Calculated properties

Formula & Space group & Theory & Remark & ΔHf [eV/atom] \\
\hline
Sc4Pt2PdCu & R-3m & BEEF-vdW & doubtful: it includes the strain energy of another functional's geometry & -0.91 \\
TiRuFeAl & F-43m, #216 & RPA@PBEsol & doubtful: it includes the strain energy of another functional's geometry & -0.55 \\
YAgSe2 & P-42_1m, #113 & hybrid DFT (HSE06) & doubtful: it includes the strain energy of another functional's geometry & -1.44 \\
PbHf5C3Ge3 & P3m1, #156 & PET-MAD-S 1.6 (machine-learned potential) & - & -0.10 \\
MgHg3S2TeSe & Pm & DFT-PBEsol & - & -0.39 \\
Na2GaH5 & P4/mmm, #123 & AM05 & - & 0.03 \\
BaScAuTe3 & Cmcm, #63 & r2SCAN+SOC & doubtful: it includes the strain energy of another functional's geometry & -1.31 \\
Cr3Co4Sn2 & P-3m1, #164 & DFT (r2SCAN) & not the ground state; doubtful: it includes the strain energy of another functional's geometry & 0.20 \\
Ta4MoSSe9 & R3m & rVV10 & - & -0.74 \\
Ba3Mg2Cu2Bi4 & P-3m1 & DFT-PBEsol & - & -0.59 \\
Mn4FePtNi4 & P4mm & DFT (r2SCAN) & - & -0.26 \\
SnReF6 & R-3, #148 & SevenNet-l3i5 (machine-learned potential) & - & -2.12 \\
Pu3Cd & P4mm, #99 & DFT-PBEsol & doubtful & -0.20 \\
CaYSe2 & P4/mmm, #123 & RPA@r2SCAN & doubtful: it includes the strain energy of another functional's geometry & -2.09 \\
CuGaCl4 & I-4, #82 & WC & - & -0.97 \\
Cd2SnS3 & C2/c, #15 & vdW-DF3-opt2 & doubtful: it includes the strain energy of another functional's geometry & -0.62 \\
Cu2HgSnS4 & I-42m, #121 & rSCAN & doubtful: it includes the strain energy of another functional's geometry & -0.40 \\
Ba3MgFe2O9 & P-3m1, #164 & DFT-PBEsol & - & -2.10 \\
Fe2InTaO6 & R3, #146 & DFT-PBEsol & - & -1.71 \\
Pb2CdSnSe4 & Cmmm, #65 & AM05 & doubtful: it includes the strain energy of another functional's geometry & -0.46 \\
SrMnGa3 & Pm-3m, #221 & SevenNet-l3i5 (machine-learned potential) & - & -0.32 \\
Pt5Au & Cmmm, #65 & LAK & doubtful: it includes the strain energy of another functional's geometry & 0.07 \\
Pb4HgSTe4 & I4mm, #107 & TM & doubtful: it includes the strain energy of another functional's geometry & -0.29 \\
MgLaPd4In2 & R-3m & hybrid DFT (HSE06) & doubtful: it includes the strain energy of another functional's geometry & -0.86 \\